DFT results

According to r2SCAN, the (10-11) surface of Hf₄N₃ in R3m has a r2SCAN E_ads(H₂O, molecular) of -0.90 eV. At the r2SCAN level, the (101) surface of Si₃W₅ in I4/mcm shows a r2SCAN E_ads(H₂O, molecular) of -0.95 eV. According to r2SCAN, the (0001) surface of Ir₃Ru₄ in R-3m has a r2SCAN E_ads(H₂O, molecular) of -0.49 eV. At the r2SCAN level, the (011) surface of As₄Mo₃Ti in Pm shows a r2SCAN E_ads(H₂O, molecular) of -0.97 eV. According to r2SCAN, the (010) surface of HfNZr₂ in Cmc2₁ has a r2SCAN E_ads(H₂O, molecular) of -1.11 eV. According to r2SCAN, the (101) surface of MoZn₃ in I4/mmm has a r2SCAN E_ads(H₂O, molecular) of -0.56 eV. At the r2SCAN level, the (001) surface of GeTi in Pnma shows a r2SCAN E_ads(H₂O, molecular) of -0.94 eV. At the r2SCAN level, the (110) surface of InRu₄Zr₃ in Im-3m shows a r2SCAN E_ads(H₂O, molecular) of -0.88 eV. According to r2SCAN, the (10-10) surface of HfMo2 in P63/mmc has a r2SCAN E_ads(H₂O, molecular) of -1.02 eV. At the r2SCAN level, the (100) surface of Mn₄N₃ in I4/mmm shows a r2SCAN E_ads(H₂O, molecular) of -0.43 eV. At the r2SCAN level, the (001) surface of Ba5In4Bi5 in P4nc shows a r2SCAN E_ads(H₂O, molecular) of -0.75 eV. According to r2SCAN, the (111) surface of FeIr₃ in Pm-3m has a r2SCAN E_ads(H₂O, molecular) of -0.47 eV. According to r2SCAN, the (100) surface of Ti7TaN8 in Fm-3m has a r2SCAN E_ads(H₂O, molecular) of -0.70 eV. At the r2SCAN level, the (010) surface of Sm2Cd3Sn3 in Pmmm shows a r2SCAN E_ads(H₂O, molecular) of -0.82 eV. According to r2SCAN, the (110) surface of MnGa4 in Im-3m has a r2SCAN E_ads(H₂O, molecular) of -0.35 eV. According to r2SCAN, the (111) surface of La3Ru8B6 in Fmmm has a r2SCAN E_ads(H₂O, molecular) of -0.89 eV.